Calculated properties

Compound	Symmetry	Case	Method	Remark	Result
Co5Fe4	I4/mmm, no. 139	Al-on-Fe substitution, 1-in-12 replacement	r²SCAN	-	substitutional energy -0.5 eV
Ti2Zr2N3	C2/m, no. 12	-	MS0	doubtful: it includes the strain energy of another functional's geometry	E_form -1.7 eV per atom
SnAg2Ca	Pmmn, no. 59	-	r²SCAN	doubtful: it relaxed to a cell whose proportions differ from the given one's by over 8%	electronic density of states near the Fermi level (within about 0.4 eV) 0.258 states/eV per atom
Ni2Pt4Co3(001) slab	C2/m, no. 12	film 15.0 angstroms in thickness	HSE	doubtful: it includes the strain energy of another functional's geometry	surface formation energy 1.8 J m-2
Mo2RuVO10	P4, no. 75	-	r²SCAN	-	electronic density of states near the Fermi level (within about 0.4 eV) 0.191 states/eV per atom; spin polarization ratio near the Fermi energy 48.13 %; maximum site-projected spin moment 0.692 μ_B
wurtz-stannite CdAg2GeS4	-	W-on-Ag substitution, 1-in-8 replacement	LDA	-	total spin moment ms of the cell 0.925 μ_B; maximum site-projected spin moment 0.503 μ_B
Co2Rh3Ru(11-20) slab	P3m1, no. 156	film 4.0 angstroms in thickness	r²SCAN	-	WF 4.5 eV
Zn2BaO3	Immm, no. 71	-	MACE-MPA-0 (machine-learned potential)	-	E_form -1.9 eV per atom
ZrTi3Pt4Si4	Pm	-	rMS-RPBEl	-	electronic density of states near the Fermi level (within about 0.4 eV) 0.375 states/eV per atom
Y3Se2	P-3m1, no. 164	S-on-Se substitution, 1-in-14 replacement	r²SCAN	-	length of lattice vector a 3.911 Å; c lattice constant 9.958 Å; avg. dopant–NN distance (6 neighbors) 2.795 Å; volumetric strain based on volume per atom -0.621 %
Ni6SiS2(100) slab	I4mm, no. 107	film 5.2 angstroms in thickness	r2SCAN+rVV10	-	WF 4.9 eV
GaCoB2O6	R-3, no. 148	neutral O monovacancy, supercell size: 40 atoms	HSE	-	computed E_gap (HOMO-LUMO) 0.895 eV; total spin moment ms of the cell 14 μ_B; maximum site-projected spin moment 3.227 μ_B
Hg8TaZr7	I4/mmm, no. 139	middle impurity pair	GGA-PBEsol	-	electronic density of states near the Fermi level (within about 0.4 eV) 0.880 states/eV per atom; pair binding energy (negative = bound) -0.039 eV
Ge2As2Te5	P-3m1, no. 164	Cd-on-Ge substitution, 1-in-8 replacement	HSE	-	computed width of the largest electronic gap close to EF 0.693 eV; computed E_gap (HOMO-LUMO) 0.693 eV
In2NiCa(001) slab	Cmcm, no. 63	film 7.5 angstroms in thickness	HSEsol	doubtful	electronic density of states near the Fermi level (within about 0.2 eV) 0.515 states/eV per atom
ZnIr3Fe2(101) slab	P4/mmm, no. 123	film 5.2 angstroms in thickness	PBEsol+SOC	-	surface formation energy 2.5 J m-2
Cs3GeF7	P4/mbm, no. 127	neutral native Cs interstitial, supercell size: 44 atoms	LDA	-	total spin moment ms of the cell 1 μ_B; maximum site-projected spin moment 0.701 μ_B
AuPO4	I-4, no. 82	-	HSE06+BSE	-	binding energy Eb of the lowest-energy direct exciton 1.435 eV; lowest dipole-allowed exciton energy 1.985 eV
H2CoO2	P-3m1, no. 164	2D sheet, N = 3 layers	rMGGAC	-	spin polarization ratio near the Fermi energy -100 %; maximum site-projected spin moment 2.760 μ_B
HfTiSb	P4/nmm	neutral Ti vacancy, 24-atom cell, from the pure elements	LDA	doubtful: it includes the strain energy of another functional's geometry	ΔEf 1.8 eV
Zn2CaSi2	I4/mmm, no. 139	-	r2SCAN+D3(BJ)-ATM	-	E_form -0.3 eV per atom
WV4(11-20) slab	R-3m, no. 166	film 8.5 angstroms in thickness	r²SCAN	-	electronic density of states near the Fermi level (within about 0.2 eV) 1.234 states/eV per atom
Sr2NiSi3	Pmm2	neutral Si-on-Ni antisite, 24-atom cell, from the pure elements	HSE	doubtful: it includes the strain energy of another functional's geometry	ΔEf 0.6 eV
PtRhSr4(001) slab	C2/c, no. 15	film 8.3 angstroms in thickness	WC	doubtful: it includes the strain energy of another functional's geometry	surface formation energy 0.9 J m-2